When Na3As in P63cm is calculated with the study of doping limits (r2SCAN, against HSE06's band edges), the lowest Fermi level attainable by p-type doping, referenced to the VBM is -0.03 eV and the n-type dopability limit below the conduction-band minimum (CBM) is -1.00 eV.

When LiMg14GaS16 in I4/mmm is calculated with the study of doping limits (r2SCAN, against HSE06's band edges), the lowest Fermi level attainable by p-type doping, referenced to the VBM is 0.99 eV, the n-type dopability limit below the conduction-band minimum (CBM) is 1.27 eV and the minimum of the electron and hole doping limits is 0.99 eV.

We ran the study of doping limits (r2SCAN+rVV10, against HSE06's band edges) on Ca4PrTb3Al4Te16 in P-1 and found that its lowest Fermi level attainable by p-type doping, referenced to the VBM is 0.87 eV, its n-type dopability limit below the conduction-band minimum (CBM) is 0.65 eV and its minimum of the electron and hole doping limits is 0.65 eV.

When TiO2(B) in C2/m is calculated with the study of doping limits (r2SCAN, against HSE06's band edges), the lowest Fermi level attainable by p-type doping, referenced to the VBM is 1.77 eV and the n-type dopability limit below the conduction-band minimum (CBM) is -0.58 eV.

We ran the study of doping limits (r2SCAN, against HSE06's band edges) on Ba5Sn4O13 in I4/mmm and found that its lowest Fermi level attainable by p-type doping, referenced to the VBM is 0.82 eV and its n-type dopability limit below the conduction-band minimum (CBM) is -1.19 eV.

We ran the study of doping limits (r2SCAN, against HSE06's band edges) on KCuO in I4/mmm and found that its lowest Fermi level attainable by p-type doping, referenced to the VBM is -0.62 eV and its n-type dopability limit below the conduction-band minimum (CBM) is -0.09 eV.

We ran the study of doping limits (r2SCAN+rVV10, against HSE06's band edges) on Li2ZnSe2 in Pmn21 and found that its lowest Fermi level attainable by p-type doping, referenced to the VBM is 0.52 eV, its n-type dopability limit below the conduction-band minimum (CBM) is 1.10 eV and its minimum of the electron and hole doping limits is 0.52 eV.

We ran the study of doping limits (r2SCAN, against HSE06's band edges) on ZnTeO4 in P21/c and found that its lowest Fermi level attainable by p-type doping, referenced to the VBM is 1.21 eV and its n-type dopability limit below the conduction-band minimum (CBM) is -0.75 eV.

We ran the study of doping limits (r2SCAN, against HSE06's band edges) on Ruddlesden-Popper Sr2TiO4 in I4/mmm and found that its lowest Fermi level attainable by p-type doping, referenced to the VBM is 0.93 eV and its n-type dopability limit below the conduction-band minimum (CBM) is -1.49 eV.

We ran the study of doping limits (r2SCAN+rVV10, against HSE06's band edges) on GeSi4C5 in P21 and found that its lowest Fermi level attainable by p-type doping, referenced to the VBM is -0.70 eV, its n-type dopability limit below the conduction-band minimum (CBM) is -0.58 eV and its max(n-type doping limit below CBM, p-type doping limit above VBM) is -0.58 eV.

When Sr2ZnO2Se in R3m is calculated with the study of doping limits (r2SCAN, against HSE06's band edges), the lowest Fermi level attainable by p-type doping, referenced to the VBM is 0.42 eV.

When KCuSc2S4 in Cmcm is calculated with the study of doping limits (r2SCAN, against HSE06's band edges), the lowest Fermi level attainable by p-type doping, referenced to the VBM is -0.25 eV and the n-type dopability limit below the conduction-band minimum (CBM) is 0.28 eV.